MS2 predicts that tetragonal NbFeBC [P4/nmm] has a calculated band-gap energy of 0.00 eV.
r2SCAN+rVV10 gives trigonal ordered Sc0.5In0.5N [P3m1] (-3.6% uniaxial strain along [0001], other dimensions held) a mh* (harmonic average over directions) of 0.608 mₑ.